First-principles data

crystal	symmetry	system	theory	remark	result
hydroxylated monoclinic HfO2(-111), with 2.3 terminal OH and 2.3 bridging OH per nm²	-	band of the umbrella of CH3 bonded to C (2 modes per cell) at the reacting site after the step O-H* + AlEt3 → O-AlEt2* + C2H6, 1.3 nm² cell	r2SCAN+rVV10	such values missed their lab check in r2SCAN+rVV10; the product may have lower forms	intensity-weighted harmonic frequency ΣI_iω_i/ΣI_i 1375 cm-1
(101)-oriented alpha-cristobalite SiO2 with 4.9 Q3 Si-OH surface sites per nm²	-	band of the O-H stretch of hydrogen-bonded OH bonded to Hf and Si (one mode per cell) at the reacting site before the step O-HfCl3* + H2 → O-HfHCl2* + HCl (earlier: HfCl4 binds at O-H and loses Cl as HCl), A_cell = 1.6 nm²	rev-vdW-DF2	such values missed their lab check in r2SCAN+rVV10	wave number (harmonic) 3392 cm-1
wurtzite GaN	P63mc	Cd on Ga's site next to interstitial Be, charge +1, C1 but nearly Cs symmetry, local vibrational mode: the 3rd highest of 7, in a phonon gap	RPBE at r2SCAN's lattice	its lab check passed, but had no case like this	wave number within the harmonic approximation 504 cm-1
Ru(0001) (clean)	-	band of the Si-C stretch of CH3 bonded to Si (the lower in wavenumber of 2 such; one mode per cell) at the reacting site after the step SiMe3* → SiMe2* + Me* (earlier: SiMe3(NMe2) dissociates at its bond to NMe2), A_cell = 1.0 nm²	PBEsol	such values missed their lab check in r2SCAN+rVV10; the product may have lower forms	wave number (harmonic) 575 cm-1
Ir(111) (clean)	-	band of the symmetric Ir-C stretch of CH bonded to two C and Ir (one mode per cell) at the reacting site before the step C5H5* + H* → CpH (earlier: CpH dissociates at a bond to H), A_cell = 1.0 nm²	r2SCAN+rVV10	such values missed their lab check in r2SCAN+rVV10	wave number (harmonic) 372 cm-1; harmonic frequency with H replaced by D 368 cm-1
wurtzite aluminum nitride	-	C(N)–B(Al) complex, charge -1, Cs symmetry, local vibrational mode: the only one, shared by the defect's B and C	r²SCAN	may lie within the host's longitudinal optical band	wave number within the harmonic approximation 928 cm-1; harmonic frequency with ¹³C substituted for ¹²C at the defect C atom 915 cm-1; harmonic LVM frequency for ¹⁰B instead of ¹¹B at the defect B site 945 cm-1
sphalerite zinc telluride	-	P(Te)–Cl(Te) complex, charge 0, Cs symmetry, local vibrational mode: the 3rd highest of 9, mainly a stretch of Zn-P	RPBE at r2SCAN's lattice	-	harmonic wavenumber for a supercell of 64 lattice sites with single-k-point sampling 323 cm-1
(0001) surface of β-Si3N4 bearing 6.0 NH2 and 6.0 NH per square nanometer	-	band of the scissor of CH2 bonded to C and Ru (mixed with the antisymmetric deformation of CH3 bonded to C; 2 modes per cell) at the reacting site after the step Ru(dmbd)(CO)3 → Ru(dmbd)(CO)2* + CO (dmbd = 2,3-dimethylbutadiene), A_cell = 1.5 nm²	r2SCAN+rVV10	such values missed their lab check in r2SCAN+rVV10; the product may have lower forms	intensity-weighted harmonic frequency ΣI_iω_i/ΣI_i 1486 cm-1
Si(110) covered with hydrogen except at the reacting site	-	band of the scissor of AsH2 bonded to Ge (one mode per cell) at the reacting site after the step AsH3(g) → AsH2* + H* (at two bonded surface atoms (bare Ge and bare Ge)), A_cell = 1.3 nm²	rev-vdW-DF2	the product may have lower forms	wave number (harmonic) 948 cm-1
hydroxylated α-Al2O3(0001), with 15.3 bridging OH per nm²	-	band of the bend of OH bonded to two Al (2 modes per cell) at the reacting site before the step O-H* + O-Hf(OH)3* → (O)2Hf(OH)2* + H2O (earlier: HfCl4 binds at O-H and loses Cl as HCl, then H2O replaces the grafted group's Cl with OH, releasing HCl (three times)), 1.4 nm² cell	PBEsol	such values missed their lab check in r2SCAN+rVV10	intensity-weighted harmonic frequency ΣI_iω_i/ΣI_i 993 cm-1
4H-silicon carbide	-	O(i)–Sc(Si) complex, 4H polytype, charge 0, Cs symmetry, local vibrational mode: the highest of 2, mainly a stretch of C-O	RPBE at r2SCAN's lattice	-	wave number within the harmonic approximation 1208 cm-1